DFT results

formula & space group & system & functional & result & measured \\
\hline
AlZnCaGe₂ & P3m1 & - & r2SCAN & density ρ 4.32 g/cm3; signed distance to the hull of all other phases (positive above) 64 meV/atom; cohesive energy 3.35 eV atom⁻¹; Fermi-level density of states 0.34 per eV per atom & - \\
Lu₂PSe & P6₃/mmc & - & r2SCAN+rVV10 & density ρ 8.88 g/cm3; signed distance to the hull of all other phases (positive above) -14 meV/atom; cohesive energy 5.78 eV atom⁻¹; Fermi-level density of states 0.34 per eV per atom & - \\
L21 SnPd₂Y & - & - & PBEsol & density ρ 9.31 g/cm3; signed distance to the hull of all other phases (positive above) 21 meV/atom; Fermi-level density of states 0.48 per eV per atom & - \\
Ba2ZnTaO6 & Fm-3m & - & r2SCAN+rVV10 & density ρ 7.63 g/cm3; signed distance to the hull of all other phases (positive above) 77 meV/atom; cohesive energy 5.96 eV atom⁻¹; Fermi-level density of states 0.48 per eV per atom & - \\
Sn₂In₃Cd₆Cu₃S₁₄ & P1 & - & r2SCAN+rVV10 & density ρ 4.81 g/cm3; signed distance to the hull of all other phases (positive above) 37 meV/atom; cohesive energy 3.44 eV atom⁻¹ & - \\
V₃Ti₂C₅ & R3̄m & - & r2SCAN & density ρ 5.48 g/cm3; signed distance to the hull of all other phases (positive above) 35 meV/atom; cohesive energy 6.87 eV atom⁻¹; Fermi-level density of states 0.40 per eV per atom & - \\
MoB3As5 & P3m1 & - & r2SCAN & density ρ 6.03 g/cm3; cohesive energy 4.40 eV atom⁻¹ & - \\
CaAg2SiSe4 & I222 & - & r2SCAN & density ρ 5.08 g/cm3; cohesive energy 3.63 eV atom⁻¹ & - \\
AlBe₂AgTe₄ & I4̄ & - & r2SCAN+rVV10 & density ρ 5.30 g/cm3; signed distance to the hull of all other phases (positive above) 30 meV/atom; cohesive energy 3.49 eV atom⁻¹ & - \\
CuHoO₃ & P6₃cm & - & r2SCAN+U & density ρ 7.62 g/cm3; signed distance to the hull of all other phases (positive above) 99 meV/atom; Fermi-level density of states 0.09 per eV per atom & - \\
WB2S4 & P3 & - & r2SCAN+rVV10 & density ρ 4.89 g/cm3; signed distance to the hull of all other phases (positive above) 22 meV/atom; cohesive energy 5.41 eV atom⁻¹ & - \\
antiperovskite Ba3SnO & Pm-3m & - & r2SCAN+rVV10 & density ρ 5.64 g/cm3; signed distance to the hull of all other phases (positive above) -69 meV/atom; cohesive energy 4.25 eV atom⁻¹; Fermi-level density of states 0.02 per eV per atom & - \\
D011 nickel trialuminide & - & - & r2SCAN & density ρ 4.06 g/cm3; signed distance to the hull of all other phases (positive above) -11 meV/atom; cohesive energy 4.27 eV atom⁻¹; Fermi-level density of states 0.28 per eV per atom & density = 3.957 g/cm³ (X-ray) \\
AlBN2 & P2 & - & r2SCAN & density ρ 2.96 g/cm3; signed distance to the hull of all other phases (positive above) 103 meV/atom; cohesive energy 6.24 eV atom⁻¹ & - \\
Ni₂GeSb & P6̄m2 & - & PBEsol & density ρ 8.50 g/cm3; signed distance to the hull of all other phases (positive above) 40 meV/atom; Fermi-level density of states 0.56 per eV per atom & - \\
AuCuTl₂Ge₂Te₆ & C2/c & - & r2SCAN & density ρ 6.65 g/cm3; signed distance to the hull of all other phases (positive above) 34 meV/atom; cohesive energy 2.89 eV atom⁻¹ & - \\
AgLiH₂ & Cmme & spin polarisation off & r2SCAN & density ρ 5.14 g/cm3; cohesive energy 2.35 eV atom⁻¹; Fermi-level density of states 0.032 per eV per atom & - \\
RhNi₃NaCs₂Te₆ & R3̄m & - & r2SCAN+rVV10 & density ρ 5.95 g/cm3; signed distance to the hull of all other phases (positive above) 54 meV/atom; cohesive energy 3.52 eV atom⁻¹ & - \\
ZrGe₃As₄ & R3̄m & - & r2SCAN & density ρ 6.20 g/cm3; signed distance to the hull of all other phases (positive above) 274 meV/atom; cohesive energy 3.72 eV atom⁻¹; Fermi-level density of states 0.51 per eV per atom & - \\
MoTc4AlSi2 & I4/mcm & - & r2SCAN & density ρ 8.64 g/cm3; cohesive energy 5.80 eV atom⁻¹; Fermi-level density of states 0.808 per eV per atom & - \\
Ti₃ZnBi₂Sr₂O₁₂ & Cm & - & r2SCAN & density ρ 6.16 g/cm3; cohesive energy 5.57 eV atom⁻¹ & - \\
MgZrN2 & R-3m & - & r2SCAN & density ρ 5.21 g/cm3; signed distance to the hull of all other phases (positive above) 12 meV/atom; cohesive energy 5.84 eV atom⁻¹ & - \\
PdSiSe & P213 & - & r2SCAN+rVV10 & density ρ 6.70 g/cm3; cohesive energy 4.42 eV atom⁻¹ & - \\
In₃NaS₅ & Pbam & - & r2SCAN & density ρ 4.52 g/cm3; signed distance to the hull of all other phases (positive above) 3 meV/atom; cohesive energy 3.47 eV atom⁻¹ & - \\